Computed values

Q: What does DD-r2SCANH give for BaPbHgO2Cl2 in Cm?
A: The calculated direct gap E<sub>g</sub>,dir is 5.181 eV.

Task: estimate the MS2 result for LaZrNbO<sub>6</sub> in P-31c, trigonal (at the lattice parameters of LaTiNbO<sub>6</sub>).
Answer: calculated direct gap E<sub>g</sub>,dir 4.328 eV

Q: What does DD-RSH-CAM give for Sn<sub>3</sub>Si<sub>2</sub>GeN<sub>8</sub> in Cm, monoclinic (at 10 GPa)?
A: The calculated direct gap E<sub>g</sub>,dir is 3.100 eV.

Task: estimate the DFT (r2SCAN) result for CaPb2Te3 in Immm (-0.5% uniaxial strain along [010]).
Answer: calculated direct gap E<sub>g</sub>,dir 1.746 eV